- Hf<sub>2</sub>NbSb (P4/mmm, #123): DFT-HSE06 calculated energy band gap 0.00 eV
- Tl<sub>2</sub>ZrCl<sub>4</sub>IBr (Cm, #8), (001) biaxial strain, ε = +3%: DFT-r2SCAN calculated energy band gap 2.83 eV